Calculated properties

At the r²SCAN+SOC level, the (010) facet of Cu₂GeTe₃ (copper germanium telluride) [Imm2, orthorhombic] (6.3 Å thick layer) (remark: doubtful: it includes the strain energy of another functional's geometry) shows a γ_surf of 0.3 J m-2.
According to HSE06, the (100) surface of CaAg2Zn2 [I4/mmm] (8.2 Å film) (remark: doubtful: it includes the strain energy of another functional's geometry) has a γ_surf of 0.8 J m-2.
According to LDA, a BiInS₂(010) slab [C2/m, monoclinic] (3.7 Å thick layer) (remark: doubtful: it includes the strain energy of another functional's geometry) has a γ_surf of 0.5 J m-2.
According to HISS, a Mo₂WTa₃(110) slab [P4/mmm, tetragonal] (9.0 Å thick layer) (remark: doubtful: it includes the strain energy of another functional's geometry) has a γ_surf of 3.2 J m-2.
At the PBEsol level, a Sn₂Zn₂GeO₈(100) slab [C2/m, monoclinic] (10.4 Å thick layer) shows a γ_surf of 0.3 J m-2.
At the rMS-RPBEl level, a PdPt₂Ti₂(100) slab [P4/mbm, tetragonal] (10.9 Å thick layer) (remark: doubtful: it includes the strain energy of another functional's geometry) shows a γ_surf of 2.2 J m-2.
According to HSE06, a GaRu₂W(110) slab [P4/mmm, tetragonal] (8.4 Å thick layer) (remark: doubtful: it includes the strain energy of another functional's geometry) has a γ_surf of 2.5 J m-2.
At the PBEsol level, a Zn₅Pd(110) slab [Amm2, orthorhombic] (4.6 Å thick layer) shows a γ_surf of 1.0 J m-2.
According to HISS, an In₃ZnAg₃(0001) slab [P6₃/mmc, hexagonal] (4.5 Å thick layer) (remark: doubtful: it includes the strain energy of another functional's geometry) has a γ_surf of 0.7 J m-2.
According to HISS, the (11-20) surface of SrHOCl [P63mc] (10.3 Å film) (remark: doubtful: it includes the strain energy of another functional's geometry) has a γ_surf of 0.5 J m-2.
According to PBEsol, a Ni₂Hf₂Mg(100) slab [P4/mbm, tetragonal] (10.8 Å thick layer) has a γ_surf of 2.1 J m-2.
At the PBEsol level, a Sc₃Se₂S(001) slab [Immm, orthorhombic] (17.1 Å thick layer) shows a γ_surf of 0.8 J m-2.